Cl-substituted a-HfO2 (initially bare, 7.5 O nm⁻² replaced, 2 Cl for each), reaction O(surface) + 2 HCl(g) → 2 Cl(surface) + H2O(g), surface unit cell of 1.20 nm² | r2SCAN+rVV10 (remark: not checked against measurements; a rebuilt layer, which a real surface needn't reach; one patch of a glass that a learned potential made; the slab may be too thin) | integral reaction energy at this coverage, averaged from zero coverage -1.04 eV | average reaction energy from 5.0 per nm² to this coverage -0.21 eV
the gas-phase abstraction Ir(acac)(cod) + H → Ir(cyclo[CH2CH2CHCHCH2CHCHCH])(acac) + H2, acac: acetylacetonate, cod: 1,5-cyclooctadiene | PW6B95-D3(BJ)//ωB97X-D3(BJ) (remark: the same calculation in ωB97M-V missed its lab check on transition metals' reaction enthalpies) | enthalpy of reaction at 298 K -58.0 kJ mol⁻¹
fluorinated β-Ga2O3 (010) surface with an F coverage of 11.6 nm⁻², top Ga atom (originally bonded to 3 F and 2 O) carrying 1 hfac (the surface has 1 F fewer), surface unit cell of 1.37 nm² | r2SCAN+rVV10 (remark: a state may be metastable; the surface is metastable, as it has a lower form) | QTAIM charge of the Ga atom 2.10 e | combined Bader charge of the ligands -0.62 e | outward movement of the Ga atom 0.11 Å | smallest bond length linking the gallium atom to the surface 1.89 Å | remaining back-bond count of the Ga atom to the surface 4
B-Nb2O5 [C2/c], Ca on Nb's site | DD-RSH-CAM (remark: this charge state isn't settled) | d_min(Ca–O), q = -1 2.14 Å | Ca displacement from the ideal lattice site, charge state -1 0.31 Å | d_min(Ca–O), q = -2 2.18 Å | Ca displacement from the ideal lattice site, charge state -2 0.17 Å | d_min(Ca–O), q = -3 2.16 Å | Ca displacement from the ideal lattice site, charge state -3 0.10 Å
organosilicate glass (SiCOH) in porous form (methyl:Si = 2:3, cell formula Si27C18O45H54), reaction Si-CH3 + HF → Si-F + CH4 of one molecule with one Si-CH3 bond, single typical site: bond length 1.84 Å, Si under attack with 3 O and 1 C neighbors, departing C with 3 H and 1 Si neighbors and angles to the bond of 111°, 111° and 111° | r2SCAN+rVV10 (remark: the glass is a bond-switching model) | ΔZPE of the pre-reaction complex (vs. free molecule + bare glass) 0.09 eV | ZPE of the transition state minus that of the free gas and the empty glass -0.01 eV | ΔZPE of reaction (free gas + empty glass → reacted glass + gas-phase by-product) 0.05 eV
Al [Fm-3m, #225], H-N interstitial pair, 108-site supercell, pair separation 2.70 Å, 1 common host neighbor, H coordinated by 4 Al and N by 4 Al | r²SCAN | V_rel(pair) − ΣV_rel(isolated defects) 0.0 Å^3 | max. displacement of a matrix atom 0.23 Å | Bader charge on H -1.13 e | shortest hydrogen-aluminum distance 1.83 Å | Bader charge on N -2.46 e | shortest nitrogen-aluminum distance 1.85 Å
W adatom on bare ZrN(100) | transition-state theory on r2SCAN+rVV10 (remark: this method missed its lab check on barriers; the program warned about an electronic state) | k_hop per path along the easiest direction (T = 25 °C) 3.1e-17 s⁻¹ | k_hop per path along the easiest direction (T = 100 °C) 2e-11 s⁻¹ | k_hop per path along the easiest direction (T = 250 °C) 8.3e-05 s⁻¹ | k_hop per path along the easiest direction (T = 400 °C) 0.39 s⁻¹
Si(111), with one H on each top Si atom, etch step (*Si)GeHCl2 + HF(g) → *SiH + GeHCl2F(g) (HF breaking the last Ge-Si back bond), 1.15 nm² cell | r2SCAN+rVV10 (remark: its k-points omit Γ, so the gap may be too wide) | bottom of the slab's unoccupied states relative to vacuum at the end of the step, with any evolved gas removed -3.62 eV